Simulation summary

| crystal | symmetry | system | theory | electron work function [eV] |
|---|---|---|---|---|
| Sc2RhGa3 (10-10) | P63/mmc | slab thickness = 9.1 Å | HSE | 3.55 |
| Hf2TiC2 (001) | C2/m | slab thickness = 5.9 Å | GGA-PBEsol | 2.92 |
| Ag4ZnIn2 | C2/m | (001) surface, 14.6 Å film | HSE | 3.96 |
| Pd6Cu5Ge | - | slab model of the (010) surface, film thickness ~13 Å, plane indexed on the ordered lattice, Pt replacing the outermost Cu atoms | r²SCAN | 5.55 |
| Mo3Ge2Si4 (001) | I4/mmm | slab thickness = 11.9 Å | r²SCAN | 4.62 |
| LaScP (100) | I4/mmm | slab thickness = 8.3 Å | HSE | 2.96 |
| Ta10W (100) | C2/m | slab thickness = 17.5 Å | HSE | 3.55 |
| Pd3Te2 (110) | Cmcm | slab thickness = 14.8 Å | GGA-PBEsol | 4.72 |